First-principles data

crystal & symmetry & case & method & remark & result \\
\hline
W5Mo4 & I4/mmm & -1% biaxial strain in the (100) plane & HSE06 & - & density of states within about 0.2 eV of the Fermi level 0.367 states/eV per atom; energy relative to the unstrained cell 6.482 meV/atom; mean in-plane stress, positive in tension -6.600 GPa \\
Mn₂CoGa & No. 216 & +3.6% biaxial strain in the (001) plane & rSCAN & - & density of states within about 0.2 eV of the Fermi level 0.292 states/eV per atom; mean Fermi velocity 5.683 10⁵ m/s; spin polarisation near the Fermi level 46.74 %; largest spin moment on one atom 3.614 μB; energy relative to the unstrained cell 8.254 meV/atom; mean in-plane stress, positive in tension 3.289 GPa \\
Au₂AgIn & No. 123 & - & GGA-PBEsol & - & density of states within about 0.2 eV of the Fermi level 0.275 states/eV per atom; mean Fermi velocity 11.81 10⁵ m/s; shear modulus (Hill average) 19.63 GPa; Young's modulus (Hill average) 55.97 GPa; Drude plasma energy (mean over directions) 8.056 eV; Drude plasma energy (in the basal plane) 8.085 eV \\
Sc₂Pd₂AgAu & No. 38 & - & r²SCAN & - & density of states within about 0.2 eV of the Fermi level 0.564 states/eV per atom \\
InAuSn & No. 216 & on the lattice of InNiSn & OFR2 & - & density of states within about 0.2 eV of the Fermi level 0.241 states/eV per atom; mean Fermi velocity 11.46 10⁵ m/s \\
Ca₂CdSnN & No. 123 & - & AM05 & - & density of states within about 0.2 eV of the Fermi level 0.552 states/eV per atom \\
Sc₄AgAl₃ & No. 139 & - & r2SCAN+D3(BJ)-ATM & - & density of states within about 0.2 eV of the Fermi level 0.600 states/eV per atom \\
YPd₅Ga & No. 123 & - & GGA-PBEsol & - & density of states within about 0.2 eV of the Fermi level 0.393 states/eV per atom; shear modulus (Hill average) 49.72 GPa; Young's modulus (Hill average) 134.1 GPa; elastic constant C11 193.4 GPa; elastic constant C12 121.9 GPa; elastic constant C13 126.6 GPa \\
PtAg3 & Pm-3m & - & rMS-RPBEl & doubtful & density of states within about 0.2 eV of the Fermi level 0.297 states/eV per atom \\
Ti₇Cr & No. 65 & - & r²SCAN & - & density of states within about 0.2 eV of the Fermi level 1.323 states/eV per atom \\
HfGaGe & No. 74 & - & WC & - & density of states within about 0.2 eV of the Fermi level 0.522 states/eV per atom \\
3R-niobium(IV) sulfide & No. 160 & - & rVV10 & - & density of states within about 0.2 eV of the Fermi level 0.995 states/eV per atom; mean Fermi velocity 2.066 10⁵ m/s \\
Ga₂AlN₂As & No. 156 & - & OFR2 & - & density of states within about 0.2 eV of the Fermi level 0.157 states/eV per atom \\
CaAlSi & P4/nmm & - & LDA & - & density of states within about 0.2 eV of the Fermi level 0.649 states/eV per atom \\
Bi₃Sb₂Te & No. 164 & - & HSEsol & - & density of states within about 0.2 eV of the Fermi level 0.548 states/eV per atom \\
TiZrPbSe₆ & No. 146 & - & HSE06 & - & density of states within about 0.2 eV of the Fermi level 0.459 states/eV per atom \\